With DFT-HSE06, we obtain for polar o-Hf₀.₅Zr₀.₅O₂ co-doped on the cation sublattice with Ca (6.25%) and Nb (12.5%) (no applied stress, one SQS realization with cell contents Hf₁₃Zr₁₃Nb₄Ca₂O₆₄) (remark: not checked against measurements) a bulk modulus (Voigt–Reuss–Hill average) of 186 GPa and a GH of 100 GPa. Calculations on HfO₂ (polar orthorhombic Pca2₁) doped with Ca on 6.25% of the cation sublattice and charge-balanced by vacancies on 3.12% of O sites (no applied stress, one SQS realization with cell contents Hf₃₀Ca₂O₆₂) with DFT (LDA) (remark: not checked against measurements) yield a bulk modulus (Voigt–Reuss–Hill average) of 223 GPa and a GH of 104 GPa. Calculations on polar orthorhombic (Pca21) HfO2 with In on 12.5% of the cation sites and compensating vacancies on 3.12% of the O sites (stress-free, one quasi-random Hf28In4O62 cell) with DFT-r2SCAN (remark: not checked against measurements) yield a bulk modulus (Voigt–Reuss–Hill average) of 203 GPa and a GH of 99 GPa. With r2SCAN+rVV10, we obtain for monoclinic (P21/c) HfO2 with Y on 12.5% of the cation sites and compensating vacancies on 3.12% of the O sites, with the dopants clustered on neighbouring sites (variable-cell relaxation to zero stress, Hf₂₈Y₄O₆₂ supercell) (remark: not checked against measurements) a bulk modulus (Voigt–Reuss–Hill average) of 198 GPa and a GH of 92 GPa. Calculations on polar o-HfO₂ co-doped on the cation sublattice with In (6.25%) and Nb (6.25%) (no applied stress, one SQS realization with cell contents Hf₂₈In₂Nb₂O₆₄) with DFT (LDA) (remark: not checked against measurements) yield a bulk modulus (Voigt–Reuss–Hill average) of 230 GPa and a GH of 115 GPa. Calculations on monoclinic P21/c ZrO₂ doped with 3.12% Ti on the cation sites (no applied stress, one SQS realization with cell contents Zr₃₁TiO₆₄) with r2SCAN+rVV10 (remark: not checked against measurements) yield a bulk modulus (Voigt–Reuss–Hill average) of 167 GPa and a GH of 92 GPa. With r2SCAN+rVV10, we obtain for cation-anion co-doped m-HfO₂ (P21/c), V on 3.12% of cation sites, N on 1.56% of anion sites (no applied stress, one SQS realization with cell contents Hf₃₁VO₆₃N) (remark: not checked against measurements) a bulk modulus (Voigt–Reuss–Hill average) of 188 GPa and a GH of 101 GPa. With r2SCAN+rVV10, we obtain for vacancy-compensated P21/c ZrO₂ with 6.25 cation% La and 1.56% of the O sites empty (dopants filling adjacent cation layers in sequence, layer normal along c of the polar phase) (variable-cell relaxation to zero stress, Zr₃₀La₂O₆₃ supercell) (remark: not checked against measurements) a bulk modulus (Voigt–Reuss–Hill average) of 150 GPa and a GH of 85 GPa. With r2SCAN+rVV10, we obtain for polar orthorhombic (Pca21) ZrO2 with Ca on 9.38% of the cation sites and compensating vacancies on 4.69% of the O sites (stress-free, one quasi-random Zr29Ca3O61 cell) (remark: not checked against measurements; the polar phase is strongly distorted; uncertain, as one strain is very soft) a bulk modulus (Voigt–Reuss–Hill average) of 194 GPa and a GH of 84 GPa. With r2SCAN+rVV10, we obtain for vacancy-compensated P21/c HfO₂ with 6.25 cation% Al and 1.56% of the O sites empty (dopants filling adjacent cation layers in sequence, layer normal along c of the polar phase) (variable-cell relaxation to zero stress, Hf₃₀Al₂O₆₃ supercell) (remark: not checked against measurements) a bulk modulus (Voigt–Reuss–Hill average) of 177 GPa and a GH of 90 GPa. Calculations on C-substituted Pca2₁ Hf₀.₅Zr₀.₅O₂, 3.12% of cation sites (no applied stress, one SQS realization with cell contents Zr₁₆Hf₁₅CO₆₄) with DFT-r2SCAN (remark: not checked against measurements) yield a bulk modulus (Voigt–Reuss–Hill average) of 204 GPa and a GH of 104 GPa. Calculations on polar orthorhombic (Pca21) Hf0.5Zr0.5O2 with Se on 3.12% of the anion sites (no applied stress, one SQS realization with cell contents Hf₁₆Zr₁₆O₆₂Se₂) with DFT-PBEsol (remark: not checked against measurements) yield a bulk modulus (Voigt–Reuss–Hill average) of 200 GPa and a GH of 87 GPa. Calculations on charge-compensated La/Ce co-doped polar orthorhombic HfO₂ (Pca2_1) with La on 12.5% and Ce on 6.25% of cation sites and vacancies on 3.12% of O sites (no applied stress, one SQS realization with cell contents Hf₂₆La₄Ce₂O₆₂) with DFT-r2SCAN (remark: not checked against measurements; the polar phase is strongly distorted) yield a bulk modulus (Voigt–Reuss–Hill average) of 194 GPa and a GH of 88 GPa. With r2SCAN+rVV10, we obtain for m-Hf₀.₅Zr₀.₅O₂ (space group P21/c) with substitutional Gd at 3.12% and Sc at 3.12% of cation sites plus charge-compensating vacancies at 1.56% of O sites (no applied stress, one SQS realization with cell contents Hf₁₅Zr₁₅GdScO₆₃) (remark: not checked against measurements) a bulk modulus (Voigt–Reuss–Hill average) of 177 GPa and a GH of 95 GPa. With r2SCAN+rVV10, we obtain for tetragonal (P42/nmc) HfO2 with Gd on 6.25% of the cation sites and Nb on 6.25% of the cation sites (stress-free, one quasi-random Hf28Gd2Nb2O64 cell) (remark: not checked against measurements; the tetragonal cell is distorted, and is tetragonal only on average) a bulk modulus (Voigt–Reuss–Hill average) of 198 GPa and a GH of 54 GPa. Calculations on tetragonal (P42/nmc) ZrO2 with La on 3.12% of the cation sites, Y on 3.12% of the cation sites and compensating vacancies on 1.56% of the O sites (stress-free, one quasi-random Zr30LaYO63 cell) with r2SCAN+rVV10 (remark: not checked against measurements) yield a bulk modulus (Voigt–Reuss–Hill average) of 186 GPa and a GH of 70 GPa. With DFT-PBEsol, we obtain for polar orthorhombic (Pca21) HfO2 with Zn on 9.38% of the cation sites and compensating vacancies on 4.69% of the O sites (stress-free, one quasi-random Hf29Zn3O61 cell) (remark: not checked against measurements) a bulk modulus (Voigt–Reuss–Hill average) of 195 GPa and a GH of 86 GPa. With DFT-PBEsol, we obtain for polar orthorhombic (Pca21) Hf0.5Zr0.5O2 with S on 3.12% of the anion sites (no applied stress, one SQS realization with cell contents Hf₁₆Zr₁₆O₆₂S₂) (remark: not checked against measurements) a bulk modulus (Voigt–Reuss–Hill average) of 205 GPa and a GH of 100 GPa. Calculations on polar orthorhombic ZrO₂ (space group Pca2_1) with 3.12% of the cations replaced by Sc and 1.56% of the anions replaced by F (no applied stress, one SQS realization with cell contents Zr₃₁ScO₆₃F) with DFT-r2SCAN (remark: not checked against measurements) yield a bulk modulus (Voigt–Reuss–Hill average) of 204 GPa and a GH of 106 GPa. Calculations on polar orthorhombic (Pca21) HfO2 with Er on 12.5% of the cation sites and compensating vacancies on 3.12% of the O sites (stress-free, one quasi-random Hf28Er4O62 cell) with DFT-r2SCAN (remark: not checked against measurements) yield a bulk modulus (Voigt–Reuss–Hill average) of 208 GPa and a GH of 94 GPa. Calculations on ZrO₂ (polar orthorhombic Pca2₁) doped with Zn on 6.25% of the cation sublattice and charge-balanced by vacancies on 3.12% of O sites (no applied stress, one SQS realization with cell contents Zr₃₀Zn₂O₆₂) with r2SCAN+rVV10 (remark: not checked against measurements) yield a bulk modulus (Voigt–Reuss–Hill average) of 197 GPa and a GH of 88 GPa. With DFT (LDA), we obtain for polar orthorhombic Hf₀.₅Zr₀.₅O₂ (S.G. 29, Pca21), 4.69% O site vacancies, uncompensated (no applied stress, one SQS realization with cell contents Hf₁₆Zr₁₆O₆₁) (remark: not checked against measurements) a bulk modulus (Voigt–Reuss–Hill average) of 213 GPa and a GH of 109 GPa. Calculations on HfO₂ (polar orthorhombic Pca2₁) doped with Cd on 3.12% of the cation sublattice and charge-balanced by vacancies on 1.56% of O sites (no applied stress, one SQS realization with cell contents Hf₃₁CdO₆₃) with DFT-PBEsol (remark: not checked against measurements) yield a bulk modulus (Voigt–Reuss–Hill average) of 214 GPa and a GH of 105 GPa. Calculations on polar orthorhombic (Pca21) ZrO2 with Sb on 6.25% of the cation sites and compensating vacancies on 1.56% of the O sites (stress-free, one quasi-random Zr30Sb2O63 cell) with r2SCAN+rVV10 (remark: not checked against measurements) yield a bulk modulus (Voigt–Reuss–Hill average) of 194 GPa and a GH of 100 GPa.